DFT results

| Formula | System | Theory | Remark | Result |
|---|---|---|---|---|
| Ge(110) with adsorbed H covering the rest of the surface | loss peak (mostly the Ge-H stretch of GeH bonded to three Ge; the higher in wavenumber of 2 such) in the infrared difference spectrum (after less before, reacting groups only, field normal to the surface, 20 cm-1 line width) of the step B2H6(g) → BH3* + BH3(g) (at two bonded surface atoms (bare Ge and bare Ge)), supercell cross-section 1.4 nm² | r²SCAN+rVV10 | not checked against measurements; the product may have lower forms | infrared intensity lost (per cell, as that of one line of the same height) 3.2 km/mol |
| an extra Y atom in organosilicate glass (SiCOH) with CH2 as a quarter of its bridges | charge +3, Fermi level at mid-gap, mean over cells' lowest sites | DD-PBE0 on r²SCAN geometries | not checked against measurements; the glass is a bond-switching model | solution energy (against a free Y atom) -2.47 eV |
| reaction Rh(MeCp)(chd)* → Rh(MeCp)* + chd* on Rh(100) | chd: 1,3-cyclohexadiene | harmonic transition-state theory on rev-vdW-DF2 | this method missed its lab check on barriers; the path may rise further; only an estimate, as no saddle converged | log10 of the reaction probability per collision from the gas (300 °C) 0.0 |
| C on Si's site near the interface of SiO2 on the polar faces of 4H-SiC | 2.3 Å into the amorphous SiO2 from interface 2, the C face, (000-1), of 4H-SiC against SiO2, at a site bonded to 4 O | hybrid DFT (HSE06) | one site in one model; involves a charge that breaks a bond of the interface's own; this method missed its lab check | isotropic C-13 hyperfine coupling of the atom with the most spin (charge state -1) 103.8 MHz |
| CCHC on O/Ir(111) at an O precoverage of 5.8 atoms/nm² | cell cross-section 1.03 nm^2 | rev-vdW-DF2 | - | shortest bond from adsorbate C to surface Ir 1.96 Å; C-C bond length within the adsorbate 1.46 Å; C-H bond length within the adsorbate 1.09 Å |
| layered hexagonal (held flat) AlN with O on 6.25% of the anion sites and compensating vacancies on 2.08% of the cation sites | clamped to the wurtzite phase's (0001) plane at +1% biaxial strain, Al47N45O3 cell | HSE06 on r²SCAN+rVV10 geometries | not checked against measurements | highest filled level relative to the wurtzite film's (aligned at the anions) 0.44 eV; lowest empty level relative to the wurtzite film's (aligned at the anions) 0.90 eV |
| freestanding (101)-oriented tetragonal Hf0.5Zr0.5O2 (P42/nmc) thin film with a thickness of 6 cation layers | indexed on a 3.6 × 3.6 × 5.2 Å cell, Hf and Zr in alternate planes, with 2 H2O taken up on each face, doped with 1 La for Hf and 1 interstitial H per 45 Å² cell, dopants in the second cation layer at the face with the higher vacuum level before doping | r²SCAN on r²SCAN+rVV10 geometries | not checked against measurements; sensitive to the arrangement of H | change on doping in the vacuum-level step (face with the higher vacuum level before doping minus face with the lower vacuum level before doping) -0.35 eV |
| bare zinc-blende ZnS(110) | surface Zn atom (bonded to 3 S, and to Cl of the adsorbate; 2.2 Å below the adsorbate-free surface's top heavy atom) beside reacted SiCl4 (split into Cl3Si (on S and Zn) and Cl (on Zn)), coverage 0.82 per nm² | PBEsol ΔSCF on r²SCAN+rVV10 geometries | its lab check passed, but had no case like this; its calibration, in a metal, may not carry over; other products may be lower | core-level Zn 2p3/2 binding energy (from the vacuum level of the adsorbate-free surface, calibrated to one measured line) 1027.45 eV |